Simulation summary

compound	system	functional	remark	⁷³Ge hyperfine principal value A_1 (ordered by increasing magnitude) [MHz]	⁷³Ge hyperfine principal value A_2 (ordered by magnitude) [MHz]	largest-magnitude principal value of the ⁷³Ge hyperfine tensor [MHz]
germanium	V_Ge-F_i, at the measured lattice, charge -1, spin 1, about Cs symmetry, nucleus: Ge with 4 Ge at 2.45 to 2.50 Å, 2.5 Å from the atom with the most spin, mean of 2 alike	HSE06	the ground state is unsure; probably depends on the cell's size; the isotropic part lacks core polarization	-7.91	-8.42	-10.8